Calculated properties

| formula | space group | experiment | functional | result |
|---|---|---|---|---|
| V2(OH)2BrCl | P3m1, trigonal | - | r2SCAN+U+rVV10 | net spin moment 0.0 Bohr magnetons per atom |
| yttrium silver fluoride YAgF4 | P4/mmm, tetragonal | - | r2SCAN | conduction-band effective mass 0.58 m_e |
| BiPO4 | Pmn21, orthorhombic | - | r2SCAN shifted to the HSE06 gap+SOC | refractive index na at 589 nm 2.09; index of refraction along b at a wavelength of 589 nm 2.08; refractive index along the c axis at 589 nm 2.09 |
| In-Bi compound InBi3 | C222, orthorhombic | - | r2SCAN+rVV10 | In 5s PDOS per atom integrated over occupied states 1.4; centre of gravity of the occupied In 5s states with respect to the Fermi energy -4.93 eV; In 5p PDOS per atom integrated over occupied states 1.8; Bi 6s PDOS per atom integrated over occupied states 1.8; centre of gravity of the occupied Bi 6s states with respect to the Fermi energy -10.84 eV; Bi 6p PDOS per atom integrated over occupied states 3.1 |
| C13H16N2S | P-1, triclinic | - | r2SCAN+rVV10 | B/G 2.08; longitudinal elastic wave velocity (vl) 3.69 km/s; shear-wave speed cs 2.00 km/s; mean sound speed 2.23 km/s; T_Debye 315 K; glass limit of κ_lat 0.96 W m-1 K-1 |
| bismuth cobalt palladium oxide BiCoPdO6 | P-31c, trigonal | - | r2SCAN+U | real permittivity ε′ at 633 nm 3.8; absorptive part ε2 of the complex permittivity for 633 nm light 4.9 |
| aluminum titanium bromide Al2TiBr8 | C2/c, monoclinic | - | r2SCAN+U+rVV10 | average Bader volume of Al 5.4 Å3; average Bader volume of Ti 12.9 Å3; average Bader volume of Br 38.9 Å3 |
| ZrNb3(PO4)6 | R3, rhombohedral | - | r2SCAN | average Bader volume of Zr 10.0 Å3; average Bader volume of Nb 9.3 Å3; average Bader volume of P 2.8 Å3; average Bader volume of O 16.7 Å3 |
| cesium terbium thulium telluride Cs3TbTm2Te6 | C2/m, monoclinic | - | r2SCAN+rVV10 shifted to the HSE06 gap | n(0) 2.47; ε∞ 6.10; refractive index at 589 nm 2.74; Δn (long-wavelength limit) 0.103; 589 nm birefringence 0.189; photon energy at which the direct absorption coefficient reaches 1 μm⁻¹ 2.85 eV |
| Zn2InRuO6 | C2/c | - | r2SCAN | hole effective mass at 3 degrees from the crystallographic c direction 2.3 m_e; mh at 3° to the (100) plane normal 4.6 m_e; b-axis hole mass mh,b 21 m_e |
| PaVO4F | C2/m, monoclinic | - | r2SCAN | conduction-band effective mass 5.70 m_e |
| barium germanide Ba3Ge5 | Cmcm, orthorhombic | - | r2SCAN | average Bader volume of Ba 28.9 Å3; average Bader volume of Ge 29.4 Å3 |
| CdSbO2Cl | P21/m, monoclinic | - | r2SCAN | energy above hull (E_hull) 0.0 meV per atom; cohesive energy 3.54 eV atom⁻¹; ρ_calc 5.52 g cm⁻³; E_form (SOC) -1.416 eV atom⁻¹ |
| Heusler Fe2CrGa | Fm-3m | saturation moment per atom = 0.65 μB (L2_1) | r2SCAN | net spin moment 0.0 Bohr magnetons per atom |
| C4H8MgN2O8S | P-1 | - | r2SCAN+rVV10 | splitting of the top two valence bands 0.03 eV |
| Nb-Ir-Pd compound Nb2IrPd2 | Immm, orthorhombic | - | r2SCAN | dip position in the reflection spectrum 490 nm; reflectivity at the bottom of the spectral dip 54 % |